Calculated properties

Crystal  Space group  System  Method  Remark  Result
IrRuMnGe  F4̄3m, no. 216  -  r²SCAN+rVV10  -  volume 13.5 Å³/atom
Cu₃AsTe₄  I4̄2m, no. 121  neutral interstitial C atom (Cᵢ), 32 atoms per supercell  HSE12s  -  density of states within about 0.4 eV of the Fermi level 0.231 states/eV per atom
ReMo₃S₆Se₂  Pmm2, no. 25  neutral Mo-site vacancy (V_Mo) (next to 2 S and 4 Se), 24-atom supercell, referenced to the pure elements  DFT-LDA  doubtful: it includes the strain energy of another functional's geometry  formation energy 5.69 eV
WGa₃In₃O₁₂  R3, no. 146  -  HSE  -  calculated widest gap near the Fermi level 3.841 eV; calculated gap between filled and empty levels 3.841 eV
Pd2Ag7  P-62m  neutral Pd-on-Ag antisite (13-fold site), 27-atom cell  HSE  -  density of states within about 0.4 eV of the Fermi level 0.217 states/eV per atom
indium(III) sulfide  R3̄c, no. 167  substitutional As impurity at the S site (As_S), 1-in-18 replacement  DFT-LDA  doubtful: the moment doesn't fit the electron count, so bands are partly filled on this k-mesh  net spin moment of the cell 1.125 μB; largest spin moment on one atom 0.606 μB
BaSr3Cu2  C2/m  (110) surface, 4.2 Å film  vdW-DF2  -  density of states within about 0.2 eV of the Fermi level 0.817 states/eV per atom
orthorhombic silver aluminum oxide  -  substitutional B impurity at the Al site (B_Al), 1-in-8 replacement  PET-MAD-S 1.6+D3(BJ) (machine-learned potential)  -  substitution energy 1.94 eV
Al₄C₂SSe  I4̄, no. 82  substitutional Cl impurity at the Se site (Cl_Se), 1-in-8 replacement  GGA-PBEsol  -  substitution energy 0.55 eV
AgCu2TiS4  I-42m  P substituting for S, 1 in 16  r²SCAN  -  density of states within about 0.4 eV of the Fermi level 0.468 states/eV per atom
Ba4Au3Al  Pmm2  neutral Al-on-Au antisite (site 2 of 3), 32-atom cell, from the pure elements  r²SCAN  -  formation energy 1.34 eV
NiIrSi  P4/nmm, no. 129  -  r²SCAN  -  formation energy -0.50 eV/atom
Ca6Sn2NF  I4/mmm  As substituting for Sn, 1 in 6  DFT-LDA  doubtful: it includes the strain energy of another functional's geometry  substitution energy -0.01 eV
Fe₄ScP₂ (001)  P4₂/mnm, no. 136  thickness t = 5.3 Å  HSE  doubtful  work function 4.16 eV
YMg₃Ca₂ (110)  P4/mmm, no. 123  thickness t = 5.4 Å  HISS  doubtful  density of states within about 0.2 eV of the Fermi level 0.714 states/eV per atom
Zn₃Ti (0001)  P6₃/mmc, no. 194  thickness t = 8.5 Å  HSE  -  density of states within about 0.2 eV of the Fermi level 0.464 states/eV per atom
NiPS (100)  P2₁/c, no. 14  thickness t = 11.0 Å  HISS  -  density of states within about 0.2 eV of the Fermi level 0.434 states/eV per atom
GaInRb₂As₂O  P1, no. 1  -  HSE  -  calculated band gap 1.65 eV
SnPb₃S₄  Amm2, no. 38  neutral antisite Sn on the S sublattice (Sn_S) (next to 5 Pb), 24 atoms per supercell  rev-vdW-DF2  doubtful: the moment doesn't fit the electron count, so bands are partly filled on this k-mesh  net spin moment of the cell 1.626 μB; largest spin moment on one atom 0.307 μB
CrCs₄Te₄  I4̄2m, no. 121  -  r²SCAN  -  volume 49.4 Å³/atom
YScPd  P31m  In substituting for Sc, 1 in 9  r²SCAN  -  lattice constant a 7.100 Å; lattice constant c 4.729 Å; mean distance from the doped site to its 12 nearest neighbours 3.175 Å; change in volume per atom -0.734 %
Cs₂TeI₄  I4/mmm, no. 139  neutral Cs-site vacancy (V_Cs), 28 atoms per supercell  r²SCAN+D3(BJ)-ATM  -  net spin moment of the cell 1 μB; largest spin moment on one atom 0.111 μB
Zn₃MgSe₃Te  Amm2, no. 38  -  HSE  -  calculated widest gap near the Fermi level 2.158 eV; calculated gap between filled and empty levels 2.158 eV
TaAu2Cu  P4/mmm  neutral Au-on-Ta antisite, 32-atom cell, from the pure elements  BEEF-vdW  doubtful: it includes the strain energy of another functional's geometry  formation energy 0.68 eV
AlPtLu  Pnma, no. 62  -  GGA-PBEsol  -  density of states within about 0.4 eV of the Fermi level 0.461 states/eV per atom
AlGa₃NAs₃  Pmm2, no. 25  substitutional Cd impurity at the Ga site (Cd_Ga) (site 3 of 3), 1-in-12 replacement  SOGGA11  doubtful: it includes the strain energy of another functional's geometry  substitution energy 0.68 eV
MnBa₃N₃ (0001)  P6₃/m, no. 176  thickness t = 10.9 Å  HSE  -  work function 2.30 eV
Sn₇LiRh₄  Imma, no. 74  large pair separation  DFT-LDA  -  density of states within about 0.4 eV of the Fermi level 0.439 states/eV per atom
Nb5Mo4Al  P4/mmm  neutral C interstitial, 40-atom cell, from the pure elements  r²SCAN+SOC  doubtful: it includes the strain energy of another functional's geometry  formation energy 0.50 eV
Co₂IrHf₂  -  slab model of the (100) surface, thickness: approx. 10 Å, indexing: ordered cell, substitution: Ru for outermost Co  HSE  -  density of states within about 0.2 eV of the Fermi level 0.544 states/eV per atom
Se  Cmcm  (010) surface, 7.8 Å film  PBEsol+D3(BJ)  doubtful  density of states within about 0.2 eV of the Fermi level 0.519 states/eV per atom
D019 YMg₃  -  neutral antisite Mg on the Y sublattice (Mg_Y), 24 atoms per supercell  OFR2  -  density of states within about 0.4 eV of the Fermi level 0.708 states/eV per atom